Calculated properties

titanium niobium gallium carbide TiNbGaC (P-6m2) / TM / atomic volume: 13.8 Å³ per atom
GaTeS (P2_1/c) / PET-OMAD-S (machine-learned potential) / B0: 42 GPa
BaSrO4 (C2/m) / DFT-PBEsol / n(193 nm): 2.281 / extinction coefficient at 193 nm: 0.534 / static refractive index n(0) averaged over directions: 1.900
B2 TiPt (Pm-3m) / DFT-r2SCAN / mass per unit volume: 12.75 g/cm³ / mean nearest-neighbour (NN) spacing: 2.739 Å / a: 3.163 Å / shortest interatomic distance involving Pt: 2.739 Å [lab value: a = 3.192 Å (B2)]
CoPd2Sb8 (P-1) / PBEsol+DMFT / largest lasting magnetic moment of any d shell in the paramagnetic regime: 0.075 μ_B / largest instantaneous d-shell magnetic moment: 1.315 μ_B / quasi-particle mass in units of the bare band mass: 1.051
WReTe4 (Pmmn) / rev-vdW-DF2 / near-Fermi-level density of states (DOS, window half-width ≈ 0.4 eV): 0.362 states/eV per atom
Ba2MnZn2As2O2 (I4/mmm), spins alternating (101) planes / WC (remark: doubtful: it includes the strain energy of another functional's geometry) / total energy relative to the ferromagnetically initialized calculation: 25.71 meV per Mn atom
AgTlBr2Cl2 (Cm) / DFT-r2SCAN (remark: doubtful: it includes the strain energy of another functional's geometry) / formation enthalpy: -0.73 eV atom⁻¹
In5AlP5As (P3m1) / SCAN / me*: 0.08 m₀
lithium cadmium indium selenide LiCd2InSe4 (I-42m), (001) in-plane biaxial strain of -1.5% / DFT-PBEsol / me*: 0.13 m₀
Na2Al2SeS3 (C2) / DFT-HSE06 / formation enthalpy: -1.30 eV atom⁻¹
intermetallic Ti3Ru2Fe (P4/mmm) / MACE-MPA-0 (machine-learned potential) / minimum optical phonon frequency ω_min at the Γ point (imaginary modes negative): 100.6 cm⁻¹